DFT results

With RS-DDH+SOC, we obtain for Sn3SeS5 [P3m1] (biaxially strained by +1.5% in the (0001) plane, cell otherwise fixed) a computed band gap E_g of 1.64 eV.

With SCAN+rVV10, we obtain for TiNiSi4 [P4/mmm] (+1.6% biaxial strain in the (100) plane, other dimensions held) a computed band gap E_g of 0.00 eV.

With r2SCAN-L, we obtain for Mn3Si4 [I4/mmm] a computed band gap E_g of 0.00 eV.

Calculations on Zr4Si2CN [P-3m1] (same cell size and shape as Ti4Si2CN) with HISS yield a computed band gap E_g of 0.00 eV.

With HISS, we obtain for Ca4La2AlInO2 [I4/mmm] a computed band gap E_g of 0.00 eV.

With r2SCAN+rVV10, we obtain for NbReSeTe3 [P3m1] a computed band gap E_g of 0.00 eV.

Calculations on GaAsS4 [I-4] (same cell size and shape as InAsS4) with r2SCAN+D4 yield a computed band gap E_g of 2.23 eV.

Calculations on ordered AlP0.25Sb0.75 [P-4m2] with DFT-r2SCAN yield a computed band gap E_g of 1.15 eV.

With HISS, we obtain for NbNiB4 [Cmmm] a computed band gap E_g of 0.00 eV.

With DFT-HSE06, we obtain for TiCuB [Cmcm] (ε_biax = -2.25% in the (001) plane) a computed band gap E_g of 0.00 eV.

Calculations on ZrTiPt [Imma] with DFT-r2SCAN yield a computed band gap E_g of 0.00 eV.

With WC, we obtain for ZrNiSi2 [P4/nmm] a computed band gap E_g of 0.00 eV.

Calculations on Dy2Pt2BiSb [P-4m2] with DFT-HSE06 yield a computed band gap E_g of 0.00 eV.

Calculations on Ba2Cu3S5 [Cmmm] with DFT-PBEsol yield a computed band gap E_g of 0.00 eV.

Experimentally, unstrained Bi2Se3 (tetradymite, R-3m) has a band gap of 0.27 eV (298 K). With HSE06+D3(BJ), we obtain for rhombohedral bismuth triselenide [R-3m] (uniaxial strain ε = -3% along [0001]) a computed band gap E_g of 0.42 eV.

Calculations on BeCdPb2P4 [I-4] (on the lattice of BeCdSn2P4) with PBE0 yield a computed band gap E_g of 1.26 eV.

With DFT-PBEsol, we obtain for Y3PdCd2 [P4/mmm] a computed band gap E_g of 0.00 eV.

With DFT-HSE06, we obtain for Pr2Ti2O5S2 [I4/mmm] (remark: doubtful) a computed band gap E_g of 1.64 eV.

Calculations on Mg4Zn4S7Se [P3m1] with MN15 yield a computed band gap E_g of 4.54 eV.

With DFT-HSE06, we obtain for CdZn2HgSeTe3 [Cm] (ε_biax = +2% in the (001) plane) a computed band gap E_g of 1.14 eV.

With AM05, we obtain for Pb4Hg2Se4TeS [Cm] (remark: doubtful: the gap is so narrow that the bands may be crossed or inverted) a computed band gap E_g of 0.03 eV.

Calculations on Sr2YAgSe4 [P2/m] (at 8 GPa) with DD-PBE0 yield a computed band gap E_g of 1.32 eV.

In experiments on unstrained Nb3Sb (A15, Pm-3n), the band gap is 0 eV (a metal, no gap). With r2SCAN+SOC, we obtain for Nb3Sb [Pm-3n] (ε_biax = -1.2% in the (110) plane) a computed band gap E_g of 0.00 eV.

With DFT (LDA), we obtain for CaGaAlS4 [P4/nbm] a computed band gap E_g of 2.15 eV.